Crystal	Symmetry	System	Method	Remark	Result	measured
CSi5N8	I-4, tetragonal	-	PBEsol	-	V/N 8.9 Å³ per atom	-
Rb2TaNbO6	P4/mmm	-	LDA	doubtful	average electron effective mass 0.39 m₀	-
FeWSn2	P21, monoclinic	(010) biaxial strain, ε = +1.6%	PBE	-	lattice parameter along the a axis 5.416 Å; b lattice parameter 5.053 Å; c 5.422 Å; crystallographic density Dx 10.70 g/cc; mean nearest-neighbour distance 2.672 Å; d_min(W–first shell) 2.773 Å	-
Ta2WMoS8	Pmm2	-3% biaxial strain in the (010) plane, other dimensions held	PBE+D3(BJ)	-	density of states N(E) averaged over approximately EF ± 0.4 eV 0.432 states/eV per atom	-
AgFeC2O6	R-3, rhombohedral	uniaxial strain ∥ [0001]: -2%	PBE	not the ground state	lattice parameter along the a axis 4.862 Å; c 16.33 Å; crystallographic density Dx 4.227 g/cc; mean nearest-neighbour distance 1.489 Å; d_min(Fe–first shell) 2.048 Å; maximum first-shell bond length around iron 2.048 Å	-
InGaAs2	P3m1	-0.75% biaxial strain in the (11-20) plane	r2SCAN	doubtful: the gap is so narrow that the bands may be crossed or inverted	calculated direct gap Eg,dir 0.076 eV	unstrained Ga0.5In0.5As (alloy, F-43m): band gap = 0.81 eV
B2 BeCo	-	-	MACE-MPA-0 (machine-learned potential)	-	longitudinal sound speed in the polycrystalline material 6.838 km/s; polycrystalline shear wave velocity 3.941 km/s; Debye temperature (elastic) 634.6 K	-
MnNbBr6	P-31m, trigonal	-	LDA	-	magnetic moment per atom 0.50 μ_B/atom	-
Al5BN6	P3m1, trigonal	P = 2.5 GPa	PBE0@PBE	-	calculated direct gap Eg,dir 6.353 eV	-
ZrMo3Si4	Pmm2, orthorhombic	-	PET-OMat-S (machine-learned potential)	doubtful: it relaxed to a cell whose proportions differ from the given one's by over 8%	formation enthalpy -0.30 eV/atom	-
Zn2TiGeO6	R3, rhombohedral	-	PBEsol	-	crystallographic density Dx 5.839 g/cc; mean nearest-neighbour distance 1.902 Å; lattice parameter along the a axis 5.053 Å; c 13.40 Å; average distance from the Ti site to its 6 nearest neighbors 1.976 Å	-
Cs2NaAlCl6	Fm-3m, cubic	-	PBEsol	-	static k value 7.3	-